Calculated properties

Q: What does HSE06 give for Y<sub>2</sub>Ir<sub>2</sub>Cu (space group Immm, no. 71)?
A: The B<sub>0</sub> is 126 GPa.

Task: estimate the PET-OMat-S (machine-learned potential) result for BaAuAgGe<sub>2</sub> (space group I-4m2, no. 119).
Answer: B<sub>0</sub> 59 GPa

Q: What does HSE06 give for KNaZnS2 (space group C2/c)?
A: The B<sub>0</sub> is 29 GPa.

Q: What does HSE06 give for Ag<sub>3</sub>PtCu<sub>2</sub>Al<sub>2</sub> (space group Fmmm, no. 69)?
A: The B<sub>0</sub> is 130 GPa.